Calculations on the recoil ejection of HfF from the surface of initially bare monoclinic HfO2(-111), then modified (O replaced by 2 F: 3.1 per nm²) (kick along the outward normal to the group HfF as a whole with ligands that it shared with its neighbours, which has 4 Hf-O, 2 Hf-F and 1 F-Hf bonds to the surface and whose Hf lies 1.78 Å below the highest atom, 1.31 nm² cell at 0 K, one trajectory after a recoil of 16.55 eV, the departing fragment being the kicked atoms with any ligands that hung on them, less any that have broken away) with r2SCAN molecular dynamics (remark: may be off, as the trajectory didn't conserve energy well) yield a magnetization inside the outgoing fragment's atomic spheres at 14.38 fs of 0.00 Bohr magnetons, a magnetization inside the outgoing fragment's atomic spheres at 26.82 fs of 0.00 Bohr magnetons, a magnetization inside the outgoing fragment's atomic spheres at 43.66 fs of 0.00 Bohr magnetons, a magnetization inside the outgoing fragment's atomic spheres at 63.08 fs of 0.00 Bohr magnetons, a magnetization inside the outgoing fragment's atomic spheres at 88.12 fs of 0.00 Bohr magnetons and a magnetization inside the outgoing fragment's atomic spheres at 116.91 fs of 0.00 Bohr magnetons. With r2SCAN molecular dynamics, we obtain for the recoil ejection of ZrF from the surface of ZrO₂(-111) (monoclinic), bare then modified, O ⟶ 2 F at 6.8 nm⁻² (E_kick = 14.21 eV away from the surface along its normal, on ZrF as a whole incl. bridging ligands, single run, 4 Zr-O, 3 Zr-F and 1 F-Zr anchoring bonds, Zr 2.95 Å below the topmost atom, 1.33 nm² cell, 0 K, fragment tracked as kicked atoms with attached ligands, dissociated ones removed) (remark: may be off, as the trajectory didn't conserve energy well) a magnetization inside the outgoing fragment's atomic spheres at 10.39 fs of 0.00 Bohr magnetons, a magnetization inside the outgoing fragment's atomic spheres at 22.52 fs of 0.00 Bohr magnetons, a magnetization inside the outgoing fragment's atomic spheres at 36.25 fs of 0.00 Bohr magnetons, a magnetization inside the outgoing fragment's atomic spheres at 50.49 fs of 0.00 Bohr magnetons, a magnetization inside the outgoing fragment's atomic spheres at 67.66 fs of 0.00 Bohr magnetons and a magnetization inside the outgoing fragment's atomic spheres at 86.18 fs of 0.00 Bohr magnetons. Calculations on the recoil ejection of Cl from the surface of clean Al(111) surface after addition of 3.6 Cl/nm² (kick along the outward normal to the Cl atom, which has 1 Cl-Al bond to the surface and is outermost, 0.83 nm² cell at 0 K, one trajectory after a recoil of 4.139 eV, the departing fragment being the kicked atoms with any ligands that hung on them, less any that have broken away) with r2SCAN molecular dynamics yield a magnetization inside the outgoing fragment's atomic spheres at 12.92 fs of 0.00 Bohr magnetons, a magnetization inside the outgoing fragment's atomic spheres at 24.31 fs of 0.00 Bohr magnetons, a magnetization inside the outgoing fragment's atomic spheres at 41.51 fs of 0.00 Bohr magnetons, a magnetization inside the outgoing fragment's atomic spheres at 88.75 fs of 0.00 Bohr magnetons and a magnetization inside the outgoing fragment's atomic spheres at 120.57 fs of 0.00 Bohr magnetons. With r2SCAN molecular dynamics, we obtain for the recoil ejection of Ge from the surface of fluorinated rutile GeO2(110), with 5.6 terminal F and 5.6 bridging F per nm² (kick along the outward normal to the Ge atom, which has 4 Ge-O and 2 Ge-F bonds to the surface and lies 1.96 Å below the highest atom, 1.07 nm² cell at 0 K, one trajectory after a recoil of 17.16 eV, the departing fragment being the kicked atoms with any ligands that hung on them, less any that have broken away) a magnetization inside the outgoing fragment's atomic spheres at 94.39 fs of 0.16 Bohr magnetons, a magnetization inside the outgoing fragment's atomic spheres at 111.81 fs of 0.00 Bohr magnetons and a magnetization inside the outgoing fragment's atomic spheres at 129.59 fs of 0.00 Bohr magnetons. With r2SCAN molecular dynamics, we obtain for the recoil ejection of WH from the surface of initially bare W(110), then modified (added H: 28.3 per nm²) (kick along the outward normal to the group WH as a whole, which has 10 W-W and 4 W-H bonds to the surface and whose W lies 1.73 Å below the highest atom, 0.85 nm² cell at 0 K, one trajectory after a recoil of 11.28 eV, the departing fragment being the kicked atoms with any ligands that hung on them, less any that have broken away) a magnetization inside the outgoing fragment's atomic spheres at 16.19 fs of 0.00 Bohr magnetons, a magnetization inside the outgoing fragment's atomic spheres at 31.8 fs of 0.00 Bohr magnetons, a magnetization inside the outgoing fragment's atomic spheres at 50.73 fs of 1.50 Bohr magnetons, a magnetization inside the outgoing fragment's atomic spheres at 71.3 fs of 1.92 Bohr magnetons, a magnetization inside the outgoing fragment's atomic spheres at 96.99 fs of 1.99 Bohr magnetons and a magnetization inside the outgoing fragment's atomic spheres at 130.39 fs of 2.36 Bohr magnetons. Calculations on the recoil ejection of AlF from the surface of reconstructed OH-terminated amorphous Al₂O₃ surface with 3.6 HF/nm² added (AlF (bridging ligands included) given a 24.94 eV kick normal to and out of the surface, 5 Al-O and 1 F-Al bonds to the surface, Al lying 3.63 Å below the top atom, 1.11 nm² lateral cell, 0 K, one MD run, desorbing fragment = kicked atoms with retained ligands, minus any fragments that broke loose) with r2SCAN molecular dynamics (remark: a learned potential made the glass) yield a magnetization inside the outgoing fragment's atomic spheres at 5.34 fs of 0.00 Bohr magnetons, a magnetization inside the outgoing fragment's atomic spheres at 11.06 fs of 0.00 Bohr magnetons, a magnetization inside the outgoing fragment's atomic spheres at 17.29 fs of 0.00 Bohr magnetons, a magnetization inside the outgoing fragment's atomic spheres at 24.1 fs of 0.00 Bohr magnetons, a magnetization inside the outgoing fragment's atomic spheres at 31.44 fs of 0.00 Bohr magnetons and a magnetization inside the outgoing fragment's atomic spheres at 40.92 fs of 0.00 Bohr magnetons. With r2SCAN molecular dynamics, we obtain for the recoil ejection of Si(NH2) from the surface of rearranged form of amorphous Si3N4 with NH2 and NH (kick along the outward normal to the group Si(NH2) as a whole, which has 3 Si-N bonds to the surface and whose Si lies 2.25 Å below the highest atom, 1.16 nm² cell at 0 K, one trajectory after a recoil of 15.18 eV, the departing fragment being the kicked atoms with any ligands that hung on them, less any that have broken away) (remark: a learned potential made the glass) a magnetization inside the outgoing fragment's atomic spheres at 132.42 fs of 0.34 Bohr magnetons and a magnetization inside the outgoing fragment's atomic spheres at 186.79 fs of 0.13 Bohr magnetons.